{"formula": "C1 P3 V4", "sg": "P6_3/mmc", "xc": "r2SCAN", "shear modulus [GPa]": 148, "Young's modulus [GPa]": 359}
{"formula": "Ti4Si2N7", "sg": "P-3m1", "xc": "r2SCAN, for the best-conducting or the mean polarisation", "energy of the lowest plasmon for the best-conducting or the mean polarisation [eV]": 1.99}
{"formula": "Lu2TeS2", "sg": "Immm", "xc": "r2SCAN+rVV10", "volume [Å³ per atom]": 28}
{"formula": "Co1 K1 O2", "sg": "R-3m", "xc": "r2SCAN+U", "bulk modulus [GPa]": 147}